Computed values

[r²SCAN+D3(BJ)] ZrSSe in Pmn21, 2D slab, 3-layer: calculated min. direct gap = 1.039 eV
[sX-LDA] K2Mg2Si2O7 in P-31m: calculated min. direct gap = 6.703 eV
[r²SCAN+D3(BJ)-ATM] SnTaO3 (100) in C2, 5.2 Å slab: calculated min. direct gap = 1.600 eV
[HSE06@PBE] SnSiO4 in Cmmm, (010) surface, 9.7 Å film: calculated min. direct gap = 3.248 eV
[DFT-r2SCAN] CaSbO4 (100) in P-1, 15.4 Å slab: calculated min. direct gap = 2.863 eV
[HSEsol] Cs2BeO2 (010) in C2/m, 11.7 Å slab: calculated min. direct gap = 3.021 eV
[r²SCAN+D3(BJ)] ZrSnS4 in C2/m, 2D slab, 1 ML: calculated min. direct gap = 1.863 eV
[HSE06+D3] Sb3AsSe6 in P21/m, 2D slab, 2-layer: calculated min. direct gap = 0.902 eV